DFT results

crystal & system & theory & remark & initial-state contribution to the O 1s binding energy shift from the average over O atoms in the defect-free film [eV] & initial-state O 1s core-level binding energy shift relative to the same atom in the defect-free structure [eV] \\
\hline
a-InGaZnO4 & O atom (of a hydroxyl; neighbours In at 2.15 Å (which has 6 O), Zn at 2.25 Å (5 O), In at 2.31 Å (6 O); H at 0.975 Å; 0.97 Å from the defect) at interstitial H (charge -1; as a hydroxyl; nearest metals Ga at 2.7 Å, In at 2.8 Å, In at 2.8 Å, Zn at 2.9 Å and In at 2.9 Å) & r2SCAN & not checked against measurements; a learned potential made the glass; it may ionize in a larger cell; metals trap two of the electrons, and in HSE06 such forms are almost never as stable as charge +1; without the cell's charged background, about 0.2 eV higher per unit of positive charge; with the core hole its sign may differ & 0.24 & 0.74 \\